{"formula": "alpha-cristobalite SiO2 (101) surface carrying 4.9 × 10¹⁴ NH2/cm²", "case": "band of the N-C stretch of CH2 bonded to C and N (mixed with the N-C stretch of CH3 bonded to N; 2 modes per cell) at the reacting site after the step N-H* + Hf(NEtMe)4 → N-Hf(NEtMe)3* + HNEtMe, A_cell = 1.6 nm²", "xc": "DFT-PBEsol", "remark": "such values missed their lab check in r2SCAN+rVV10; one of several forms of this termination; the product may have lower forms", "harmonic wavenumber (intensity-weighted mean) [cm-1]": 1163}